Computed values

In2GaAsSb2 (space group Imm2), (010) surface, 13.5 Å film | DFT-HSE06 | IP 4.8 eV